Task: estimate the r²SCAN result for cleavage fracture on (100) planes in aluminium nitride in #216 (split across an interplanar gap of 1.09 Å, exposing nitrogen on one face and aluminum on the opposite face) (remark: may depend on the slab's thickness).
Answer: largest local moment μ_max in the unrelaxed, widely separated halves 0.97 Bohr magnetons

Q: What does a mean-field microkinetic model on RPBE//rev-vdW-DF2 (worse than guessing on published processes) give for thermal ALD of Pt on Pt(111) using PtF6 and HCHO (doses: 10 Pa for 2 s then 100 Pa for 10 s, with 5 s purges) (remark: this model missed its lab check; no growth of Pt, with solid PtF4 favoured; that may be false, as this functional puts deposition too far uphill)?
A: The net Pt GPC at 100 °C is 0.00 atoms/nm².

Q: What does r2SCAN ΔSCF on r2SCAN+rVV10 geometries give for an F atom (in CF; bonded to C) of reacted CF2 (split into CF (on Hf and O) and F (on Hf)) on bare (-111) surface of monoclinic HfO2 (θ = 0.76 nm⁻²) (remark: not checked against measurements; other products may be lower)?
A: The E_B(F 1s) − E_B(F 1s, F bonded to C in CF2 gas) is -3.29 eV, the F 1s CLS in the initial-state approximation, relative to F bonded to C in isolated CF2 molecules is -1.28 eV and the final-state contribution to the F 1s core-level shift relative to F bonded to C in gas-phase CF2 is -2.01 eV.

Q: What does HSE give for an iridium-for-magnesium substitution in MgZnO2 in #26 (chemically ordered alloy, elemental reservoirs (Δμ_i = 0 for all species)) (remark: a hybrid suits this metal reservoir poorly; not checked against measurements)?
A: The energy of defect formation with the Fermi level at the gap centre is 7.15 eV, the most stable charge state with the Fermi level at midgap is 1 e, the formation energy E_f of the defect with charge +3 for a Fermi level at the top of the valence band is 2.37 eV, the formation energy E_f of the defect with charge +2 for a Fermi level at the top of the valence band is 3.51 eV, the formation energy E_f of the defect with charge +1 for a Fermi level at the top of the valence band is 5.21 eV and the formation energy E_f of the defect with charge 0 for a Fermi level at the top of the valence band is 7.89 eV.

Task: estimate the DD-RSH-CAM result for a fluorine-for-oxygen substitution in α-niobium(IV) oxide (16f Wyckoff site, 3 Nb neighbours, mean distance 2.08 Å) (remark: a lower state may be missing; a less sure level; may be too shallow; this method missed its lab check).
Answer: charge-state transition level (0/+) referenced to the VBM 1.13 eV and charge-state transition level (0/+) under the CBM 0.40 eV

Q: What does RPBE give for a Ge DB backed by three Ge atoms near the Ge(001)/Al2O3 interface (0.6 Å into the Ge from interface 2, the lower (001) face of Ge against Al2O3, total charge 0, reaction: Ge-H → bare Ge + H in a nearby bond) (remark: one path at one site in one model; not checked against measurements)?
A: The forward activation energy is 1.58 eV, the reverse barrier is 0.58 eV and the energy of the final state relative to the initial state is 1.00 eV.

Q: What does r2SCAN with half a core hole give for an O atom (neighbours Ga at 1.75 Å (which has 4 O), Ga at 1.78 Å (4 O)) in amorphous gallium zinc oxide with an atomic Ga:Zn ratio of 5:1 (no defects, quench #5, broadening = 1 eV, energy calibrated to expt. ZnO peak) (remark: not checked against measurements; a learned potential made the glass)?
A: The oxygen K-edge photoabsorption cross section at peak 1 of 5 is 0.85 Mb, the O K-edge XAS intensity at the top of peak 2 of 5 (as a cross section) is 1.18 Mb, the oxygen K-edge X-ray absorption cross section at peak 3 of 5 is 0.69 Mb, the photoabsorption cross-section σ at O K-edge peak 4 of 5 is 0.58 Mb and the photoabsorption cross-section σ at O K-edge peak 5 of 5 is 0.48 Mb.

Q: What does r²SCAN give for an O atom (bonded to 4 In at 2.15 to 2.28 Å) in In2O3 in the amorphous state (melt-quench model no. 5, without defects) (remark: such values missed their lab check; a learned potential made the glass)?
A: The nuclear quadrupole coupling constant C_Q of ¹⁷O is 3.19 MHz and the asymmetry parameter of the nuclear quadrupole interaction is 0.37.

Q: What does harmonic transition-state theory on r2SCAN+rVV10//rev-vdW-DF2 give for the MoSi2(112) surface reaction SiCl4* → SiCl3* + Cl* (tetragonal structure, Si-terminated slab, 8.1 at./nm² of preadsorbed Cl) (slab area 1.24 × 10⁻¹⁴ cm² per cell) (remark: the same calculation in rev-vdW-DF2 missed its lab check on clean surfaces' barriers; the layer has a lower arrangement that the search missed; the saddle has no imaginary mode on a rigid slab; the surface itself rearranges; the layer rearranges into a higher form than its reference, and a lower one may exist; may include a further rebuilding of the surface; the saddle is mainly another motion than the bond's breaking; may be too fast, as any rise to the separated fragments isn't counted)?
A: The log10 of the reactive sticking coefficient at 300 °C, neglecting site blocking by the layer is -24.9.

Task: estimate the ωB97X-D3(BJ) result for the reactant complex of the gas-phase protolysis Ir(cod)Cp + HCl → Ir(cod)Cl + CpH (singlet; cod: 1,5-cyclooctadiene).
Answer: H-C internuclear distance for the bond formed in going from reactants to products 2.66 angstrom and H-C Mayer bond order (bond formed by the reaction) 0.00

Task: estimate the rev-vdW-DF2//r2SCAN+rVV10 result for the reaction Hf* + 4 F* + 2 Zn(C2H5)2(g) → Hf vacancy + HfF2(C2H5)2(g) + 2 ZnF(C2H5)(g) at a top Hf atom (originally bonded to 6 F; already out on the surface, 6.3 Å from its lattice site) on fluorinated monoclinic HfO2(-111), with 18.3 F per nm² (in a rebuilt form of the surface, 1.31 nm² cell) (remark: r2SCAN+rVV10 missed its lab check on which materials etch; the surface has many rebuilt forms, and lower ones may exist; the surface is metastable, as it has a lower form).
Answer: energy of the overall reaction per atom removed 4.20 eV

Q: What does binary-encounter-Bethe (BEB) theory on G0W0 levels//ωB97X-D3(BJ) give for gaseous SiCl(NH3) (name: amminechlorosilicon) (remark: not checked against measurements)?
A: The total ionisation cross section σ_ion for 50 eV electrons is 11.5 Å², the total ionisation cross section σ_ion for 70 eV electrons is 11.4 Å², the total ionisation cross section σ_ion for 100 eV electrons is 10.6 Å², the total ionisation cross section σ_ion for 200 eV electrons is 7.92 Å², the total ionisation cross section σ_ion for 500 eV electrons is 4.44 Å² and the total ionisation cross section σ_ion for 1000 eV electrons is 2.64 Å².

Q: What does DD-r2SCAN give for a vacancy of La in rhombohedral LaAlO3 in R-3c (net spin 1 μB at charge -2 and 0 μB at charge -3)?
A: The charge-state transition level (3-/2-) referenced to the VBM is 1.26 eV and the charge-state transition level (3-/2-) under the CBM is 4.99 eV.

Q: What does r²SCAN give for an O atom (bonded to 1 In and 2 Zn; 3.68 Å from the defect) at interstitial H (charge -1; as a hydroxyl; nearest metals In at 2.4 Å, In at 2.5 Å, In at 2.6 Å, Zn at 2.6 Å and In at 2.9 Å) in amorphous indium zinc oxide with an atomic In:Zn ratio of 2:1 (remark: not checked against measurements; a learned potential made the glass; the structure isn't a minimum in HSE06; it may ionize in a larger cell; metals trap two of the electrons, and in HSE06 such forms are almost never as stable as charge +1; includes a lasting rearrangement of the glass; without the cell's charged background, about 0.2 eV higher per unit of positive charge; with the core hole its sign may differ)?
A: The O 1s BE shift (initial state only) vs. mean O BE of the defect-free film is -0.21 eV and the change in the atom's initial-state O 1s binding energy on introducing the defect is 0.06 eV.

Q: What does r2SCAN on r2SCAN+rVV10 geometries give for intact adsorbed CH2 on α-quartz SiO2(0001) with 9.7 geminal silanols per nm² (coverage 0.70 per nm²) (remark: at best metastable, as a reacted form is lower)?
A: The vacuum-level shift upon adsorption (vs. the adsorbate-free surface) is -0.12 eV.

Q: What does ωB97M-V//ωB97X-D3(BJ) give for the gas-phase dissociative electron attachment e⁻ + ScCl2(OtBu) → ScCl2 + OtBu⁻ (remark: not checked against measurements; unsure, as CCSD(T) disagrees)?
A: The reaction threshold energy from thermochemistry at 0 K is 3.34 eV.

Q: What does harmonic transition-state theory on RPBE//rev-vdW-DF2 give for the reaction Ti(CH3)2Cp2* → Ti(CH3)2(Cp)* + (Cp)* on Si-terminated C54-TiSi2(111) precovered with 13.2 H per nm² (slab area 1.82 × 10⁻¹⁴ cm² per cell) (remark: the surface itself rearranges; the layer rearranges into a lower form than its reference; the layer has a lower arrangement that the search missed; counts from the reactant's rearranged layer; the top may be too high, as its layer is in a higher form than the reactant's; the search may have missed a lower arrangement of the layer; may include a further rebuilding of the surface; a lower path may have been missed; may be too fast, as any rise to the separated fragments isn't counted; the reactant is unbound in this method, so this means little)?
A: The log10 k_fwd (s⁻¹) at 200 °C is -10.6, the log10 k_fwd (s⁻¹) at 300 °C is -6.5 and the log10 k_fwd (s⁻¹) at 400 °C is -3.7.

Q: What does HSE06 on r2SCAN geometries give for α-Ga2O3 (R-3c) doped with W on 3.12% of the Ga sites (1.3×10²¹ cm⁻³) (periodic array of neutral dopants, undoped r2SCAN lattice, site symmetry 3, no SOC) (remark: not checked against measurements)?
A: The M_tot per dopant is 3 Bohr magnetons, the spin magnetic moment at the W site is 2.31 Bohr magnetons and the moment carried by the atoms neighbouring tungsten is 0.10 Bohr magnetons.

Task: estimate the r2SCAN+rVV10 result for a shorted capacitor of tetragonal (P4mm) PbZr0.5Ti0.5O3 (001) between Ru(0001) electrodes (11 cation planes thick, ending in (Zr,Ti)O2, ordered alloy, hcp Ru strained to fit the film, abrupt single-domain model, at the interface that the polarization points toward) (remark: not checked against measurements).
Answer: number of contacts from film O to electrode Ru, normalized by interface area 5.2 per nm², shortest distance from a film oxygen atom to an electrode ruthenium atom 2.21 angstrom, mean separation of film O and electrode Ru atoms in contact across the interface 2.26 angstrom, number of contacts from film Ti to electrode Ru, normalized by interface area 12.6 per nm², shortest distance from a film titanium atom to an electrode ruthenium atom 2.43 angstrom and mean separation of film Ti and electrode Ru atoms in contact across the interface 3.04 angstrom

Task: estimate the DD-PBE0 on HSE06 geometries result for Te on P's site next to a vacancy of P in zinc-blende GaP in F-43m (charge +1, spin 1/2, about C1 symmetry, nucleus: Ga with 3 P at 2.36 to 2.44 Å and 1 Ga at 2.70 Å, 3.74 Å from the atom with the most spin) (remark: this charge is never the stable one; the isotropic part lacks core polarization).
Answer: Fermi contact term for ⁶⁹Ga 239 MHz and axial hyperfine coupling constant b of ⁶⁹Ga (with A∥ = a + 2b) 12.3 MHz

Task: estimate the rev-vdW-DF2 result for the band of the wag of SH2 bonded to Zn (mixed with the rock of SH2 bonded to Zn; the higher in wavenumber of 2 such; one mode per cell) at the reacting site after the step S-H* + HfCl4 → S-HfCl3* + HCl on H2S-covered zinc-blende ZnS(110) (one molecule per topmost Zn, degree of dissociation into SH and H equal to 1/3) (computational cell 1.2 nm² in area) (remark: not checked against measurements; the product may have lower forms).
Answer: infrared band strength per cell for out-of-plane polarisation 2.6 km/mol

Task: estimate the RPBE on r2SCAN geometries result for chromium diffusion via vacancies in iridium dioxide in #136 (substitutional on the Ir site, paired with an Ir vacancy, chemical potentials limited by the elemental phases or spontaneous vacancy formation, competing compounds neglected) (remark: the same calculation in r2SCAN missed its lab check; diffusion in real samples may be far faster).
Answer: Ir-rich activation energy for diffusion via equilibrium vacancies 6.10 eV and O-rich activation energy for diffusion via equilibrium vacancies 4.27 eV

Task: estimate the HSE06 on r2SCAN geometries result for an O atom (bonded to 3 Ga; 3.22 Å from the defect) at an O vacancy with one H 2.5 Å away (charge -1; as H on metal; the missing O was bonded to 3 Ga; the metals nearest to the vacant site are Ga at 1.1 Å, Ga at 1.6 Å, Ga at 2.5 Å, Ga at 3.1 Å and Ga at 3.4 Å) in amorphous Ga2O3 (remark: such values missed their lab check; a learned potential made the glass; metals trap two of the electrons).
Answer: nuclear quadrupole coupling constant C_Q of ¹⁷O 6.05 MHz

Task: estimate the DFT-LDA result for Pca2₁ ZrO2 with 3.12% V on cation sites and 1.56% N on anion sites (zero external stress, one Zr31VO63N SQS supercell, one domain, index 1 for the long axis and 3 for the polar axis, pointing along P relative to fluorite) (remark: not checked against measurements).
Answer: piezoelectric stress coefficient e31 -2.46 C/m², piezoelectric stress coefficient e32 -2.56 C/m², piezoelectric stress coefficient e15 -0.52 C/m² and piezoelectric stress coefficient e24 0.60 C/m²

Task: estimate the RPBE result for diffusion of the pair of substitutional Mg and a vacancy on Ni sites along the (011) twin boundary in MnP-type NiSi (remark: not checked against measurements).
Answer: defect segregation energy, E_seg, from the NiSi bulk to the boundary (negative for attraction) -0.85 eV

Q: What does HISS give for a regular near-interface Hf-O bond for (100)-oriented orthorhombic Hf0.5Zr0.5O2 on amorphous Al2O3 (0.0 Å into the amorphous Al2O3 from interface 1, total charge 0, reaction: among the atoms of Hf-O + H2, a step that breaks Hf-O and H-H and forms Zr-H, Al-H and O-H) (remark: one path at one site in one model; not checked against measurements)?
A: The energy of the final state relative to the initial state is 0.56 eV.

Q: What does r²SCAN give for a single O atom inserted into amorphous Ru72B28 (in one cell, at the most stable site, with nearby atoms B 1.36, Ru 1.99, Ru 2.06 Å away) (remark: a most stable site has a host atom moved to another place, and a lower one may have been missed; a learned potential made the glass)?
A: The Bader effective charge of O is -1.35 e, the approximate partial atomic volume of oxygen is 7.2 Å^3 and the largest displacement of any host atom (here B) is 3.16 angstrom.

Q: What does HISS give for a •As≡Ga3 dangling bond with an added F, near the interface of HfO2 on GaAs(110) (1.1 Å into GaAs from interface 2, the lower-side (110) GaAs–HfO2 interface) (remark: one site in one model; the site was built around H, so may be tight; a lower structure may be missing; the passivant doesn't stay bonded at the defect; the defect moves or rebonds away from this site; its depth differs with its charge; not checked against measurements)?
A: The energy required to remove the F atom to a free neutral atom at fixed defect charge -1 is 4.89 eV, the binding energy of F in the p-type limit (E_F at the GaAs VBM, free-atom reference, positive if bound) is 4.56 eV, the energy gain on capture of a neutral F atom from vacuum (Fermi level at the centre of the GaAs gap, positive if exothermic) is 5.16 eV and the binding energy relative to an isolated F atom with the Fermi level at the conduction band minimum of GaAs (positive = bound) is 5.97 eV.

Task: estimate the optB88-vdW//rev-vdW-DF2 result for TiBr4 adsorbed on Al-terminated γ-TiAl(110) precovered with 17.5 Al per nm² (slab area 1.37 × 10⁻¹⁴ cm² per cell) (remark: the same calculation in rev-vdW-DF2 missed its lab check on clean surfaces).
Answer: E_ads (negative if bound) -1.70 eV and coverage-induced change in adsorption energy from the clean surface (positive if weaker) 0.72 eV

Task: estimate the r2SCAN+rVV10 result for a regular silicon–oxygen bond near the interface of SiO2 on the polar faces of Al0.25Ga0.75N (1.6 Å into the amorphous SiO2 from interface 1, the metal face, (0001), of Al0.25Ga0.75N against SiO2, total charge 0, reaction: Si-O + HF → Si-F + H-O) (remark: one path at one site in one model; may include a change elsewhere in the stack; not checked against measurements).
Answer: initial-state energy relative to the isolated neutral site and gas-phase HF -0.85 eV, transition-state energy, E_TS, with the bare neutral site and HF in the gas phase as the energy zero 0.75 eV and energy change from the isolated neutral site and gaseous HF to the final state -1.97 eV

Task: estimate the rev-vdW-DF2 result for an ordered monolayer of the carboxylic acid C12H25NO2 (R-COOH → RCOO* + H*, R = 11-aminoundecyl, H* on a surface anion) on clean rutile SnO2(110) slab (3.11 molecules per square nanometre, with 2 in the computational cell) (remark: this kind of calculation missed its lab check; sensitive to the slab's thickness; such tilts were far too large).
Answer: average tilt of the tails away from the perpendicular to the surface 55 deg

Q: What does RPBE//rev-vdW-DF2 give for chd adsorbed on Rh(111) precovered with 1.9 (Cp) per nm² (1.57 nm² cell, chd: 1,3-cyclohexadiene) (remark: the same calculation in rev-vdW-DF2 missed its lab check on clean surfaces; the clean surface's cell may differ in width)?
A: The coverage-induced change in adsorption energy from the clean surface (positive if weaker) is 0.58 eV.